DFT results

Compound, Space group, Case, Functional, Remark, Sb–N distance to the 3 nearest N neighbors [angstrom], Sb–N bond-stretching force constant (3 nearest N neighbours) [eV/Å²], Distance between Sb and its 4th closest N neighbour [angstrom], Bond-stretching force constant k between Sb and its 4th closest N atom [eV/Å²]
beta-silicon nitride, -, "Si-site Sb, in the q = +1 charge state", PBEsol, its small supercell probably lowers the symmetry, 1.94, 20.6, 1.96, 18.8
wurtzite aluminum nitride, #186, "Al-site Sb, zero net charge", PBEsol, -, 2.09, 10.9, 2.62, 0.6